Simulation summary

| crystal | system | theory | remark | result |
|---|---|---|---|---|
| dried amorphous SiO2 substrate with exposed, strained silicon sites and 1.4 × 10¹⁴ free OH groups per cm² | C atom (bonded to 3 H and N; one of 3 alike) of intact adsorbed NMe3, surface coverage 0.69 nm⁻² | r²SCAN+rVV10 | one small patch, and a learned potential made the glass; the surface is metastable, as it has a lower form | shortest bond length C-H 1.08 Å; longest bond length C-H 1.09 Å; bond length C-N 1.49 Å; height above the adsorbate-free surface's top heavy atom 1.3 Å |
| bare Mo(110) | C atom (in C4H10Ga; bonded to 3 H and C; C-C 1.52 Å) of reacted GaEt3 (split into C4H10Ga (on Mo) and C2H5 (on Mo)), coverage 0.89 per nm² | r²SCAN+rVV10 | other products may be lower | shortest bond length C-H 1.09 Å; longest bond length C-H 1.10 Å; height above the adsorbate-free surface's top heavy atom 3.5 Å |
| clean (110)-oriented RuAl surface | C atom (bonded to 3 H and Al, and to Ru of the surface) of intact adsorbed AlMe2Cl, surface coverage 1.00 nm⁻² | r²SCAN+rVV10 | at best metastable, as a reacted form is lower | shortest bond length C-H 1.09 Å; longest bond length C-H 1.12 Å; bond length C-Al 2.10 Å; bond length C-Ru (to the surface) 2.35 Å; height above the adsorbate-free surface's top heavy atom 2.5 Å |
| Si0.5Ge0.5(100)-(2×1), with one H on each dimer atom | C atom (in CH3O2; bonded to 2 H and 2 O) of reacted HCOOH (turned into CH3O2 (with H from the slab, on Si)), coverage 0.82 per nm² | r²SCAN+rVV10 | one random arrangement of the alloy; other products may be lower | shortest bond length C-H 1.09 Å; longest bond length C-H 1.10 Å; shortest bond length C-O 1.40 Å; longest bond length C-O 1.42 Å; height above the adsorbate-free surface's top heavy atom 2.3 Å |
| pristine iridium (111) substrate | C atom (in C2H6N; bonded to 3 H and N; one of 2 alike) of reacted ZrCp(NMe2)3 (split into C9H17N2Zr (on Ir) and C2H6N (on Ir)), surface coverage 0.98 nm⁻² | r²SCAN+rVV10 | other products may be lower | shortest bond length C-H 1.09 Å; longest bond length C-H 1.11 Å; bond length C-N 1.44 Å; height above the adsorbate-free surface's top heavy atom 2.9 Å |
| gaseous dicarbonyl(cyclopentadienyl)(ethyl)ruthenium (RuCpEt(CO)2) | C atom (bonded to 3 H and C), isolated-molecule calculation | r²SCAN+rVV10 | - | shortest bond length C-H 1.09 Å; longest bond length C-H 1.10 Å; bond length C-C 1.52 Å |
| gaseous bis(ethylcyclopentadienyl)ruthenium (Ru(EtCp)2) | C atom (bonded to 2 H and 2 C; one of 2 alike), isolated-molecule calculation | r²SCAN+rVV10 | - | shortest bond length C-H 1.09 Å; longest bond length C-H 1.10 Å; shortest bond length C-C 1.50 Å; longest bond length C-C 1.52 Å |
| gaseous tris(dimethylamido)(isopropyl)tin (Sn(iPr)(NMe2)3) | C atom (bonded to 3 H and N; one of 6 alike), isolated-molecule calculation | r²SCAN+rVV10 | - | shortest bond length C-H 1.09 Å; longest bond length C-H 1.10 Å; bond length C-N 1.45 Å |
| adsorbate-free Ge(100) with buckled Ge-Ge dimers in a p(2×2) arrangement | C atom (in C9H24HfN3; bonded to 2 H, N and C; one of 3 alike) of the adsorbed product of the step Hf(NEtMe)4 → Hf(NEtMe)3* + NEtMe*, surface coverage 0.78 nm⁻² | r²SCAN+rVV10 | the product may have lower forms | shortest bond length C-H 1.09 Å; longest bond length C-H 1.10 Å; bond length C-N 1.49 Å; bond length C-C 1.52 Å; height above the adsorbate-free surface's top heavy atom 2.2 Å |
| bare Ru(0001) | C atom (bonded to 2 H and C, and to 2 Ru of the surface; one of 2 alike) of intact adsorbed C2H4, coverage 0.99 per nm² | r²SCAN+rVV10 | - | shortest bond length C-H 1.09 Å; longest bond length C-H 1.14 Å; bond length C-C 1.45 Å; shortest bond length C-Ru (to the surface) 2.18 Å; longest bond length C-Ru (to the surface) 2.36 Å; height above the adsorbate-free surface's top heavy atom 1.9 Å |
| bare Si(100), with buckled dimers (p(2×2)) | C atom (bonded to 3 H and F) of intact adsorbed CH3F, coverage 0.85 per nm² | r²SCAN+rVV10 | - | shortest bond length C-H 1.08 Å; longest bond length C-H 1.09 Å; bond length C-F 1.46 Å; height above the adsorbate-free surface's top heavy atom 1.4 Å |
| pristine cobalt (0001) substrate | C atom (in CH3; bonded to 3 H, and to 3 Co of the surface; one of 2 alike) of reacted Pt(MeCp)Me3 (split into C7H10Pt (on Co) and 2 × CH3 (on Co)), surface coverage 1.19 nm⁻² | r²SCAN+rVV10 | other products may be lower | shortest bond length C-H 1.10 Å; longest bond length C-H 1.11 Å; shortest bond length C-Co (to the surface) 2.09 Å; longest bond length C-Co (to the surface) 2.30 Å; height above the adsorbate-free surface's top heavy atom 1.7 Å |
| bare (001) surface of C54-TiSi2 | C atom (in C2H6NSn; bonded to 3 H and N, and to Ti of the surface) of reacted Sn(NMe2)4 (split into C2H6NSn (on Si and Ti), 2 × C2H6N (on Ti) and C2H6N (on Si)), surface coverage 0.64 nm⁻² | r²SCAN+rVV10 | the thin slab distorts; the surface is metastable, as it has a lower form; other products may be lower | shortest bond length C-H 1.10 Å; longest bond length C-H 1.13 Å; bond length C-N 1.42 Å; bond length C-Ti (to the surface) 2.61 Å; height above the adsorbate-free surface's top heavy atom 2.5 Å |
| clean (110)-oriented NiAl surface | C atom (bonded to 3 H and N; C-N 1.45 Å; one of 2 alike) of intact adsorbed Ti(NMe2)4, surface coverage 1.08 nm⁻² | r²SCAN+rVV10 | - | shortest bond length C-H 1.09 Å; longest bond length C-H 1.10 Å; height above the adsorbate-free surface's top heavy atom 5.2 Å |
| bare Rh(111) | C atom (in C2H5; bonded to 2 H and C, and to Rh of the surface) of the adsorbed product of the step ZnEt2 → ZnEt* + Et*, coverage 1.01 per nm² | r²SCAN+rVV10 | the product may have lower forms | shortest bond length C-H 1.09 Å; longest bond length C-H 1.10 Å; bond length C-C 1.51 Å; bond length C-Rh (to the surface) 2.08 Å; height above the adsorbate-free surface's top heavy atom 2.2 Å |
| adsorbate-free (111) surface of CoSi2 with Si/Co/Si as its top three atomic layers | C atom (bonded to 3 H and N; C-N 1.45 Å; one of 2 alike) of intact adsorbed Ta(NMe2)5, surface coverage 0.91 nm⁻² | r²SCAN+rVV10 | at best metastable, as a reacted form is lower | shortest bond length C-H 1.09 Å; longest bond length C-H 1.10 Å; height above the adsorbate-free surface's top heavy atom 6.5 Å |